Calculated properties

MnI⁻ + I dissociation channel of electron attachment to an isolated MnI2 molecule
functional: r²SCAN-D4//ωB97X-D3(BJ)
remark: not checked against measurements
thermodynamic threshold (T = 0 K): 2.00 eV

gas-phase ion-pair formation e⁻ + PhCN → Ph⁺ + CN⁻ + e⁻, parent molecule: benzonitrile
functional: B2GP-PLYP-D3(BJ)//ωB97X-D3(BJ)
remark: not checked against measurements
thermodynamic threshold (T = 0 K): 10.14 eV

the gas-phase dissociative electron attachment e⁻ + GaH(NMe2)2 → GaH(NMe2) + NMe2⁻
functional: PBE0-D3(BJ)//ωB97X-D3(BJ)
remark: not checked against measurements
thermodynamic threshold (T = 0 K): 2.64 eV

CCl2 + O⁺ + 2e⁻ channel in the electron ionization of gas-phase COCl2
functional: ωB97M-V//ωB97X-D3(BJ)
remark: not checked against measurements; unsure, as CCSD(T) disagrees
thermodynamic threshold (T = 0 K): 20.96 eV

electron ionization of gaseous CH2FCHF2 with neutral loss of CHF2 to leave CH2F⁺ and 2 free electrons, parent molecule: 1,1,2-trifluoroethane
functional: PBE0-D3(BJ)//ωB97X-D3(BJ)
thermodynamic threshold (T = 0 K): 12.97 eV

gas-phase electron-impact dissociative ionization e + ScCl3(OH2) → ScCl3⁺ + H2O + 2e
functional: ωB97M-V//ωB97X-D3(BJ)
remark: not checked against measurements
thermodynamic threshold (T = 0 K): 12.16 eV

the gas-phase dissociative ionization e⁻ + MoCpH(CO) → MoCp(CO)⁺ + H + 2 e⁻
functional: r²SCAN-D4//ωB97X-D3(BJ)
remark: not checked against measurements
thermodynamic threshold (T = 0 K): 9.13 eV

the gas-phase dissociative ionization e⁻ + GaMeF → GaMe + F⁺ + 2 e⁻
functional: PBE0-D3(BJ)//ωB97X-D3(BJ)
remark: not checked against measurements
thermodynamic threshold (T = 0 K): 21.44 eV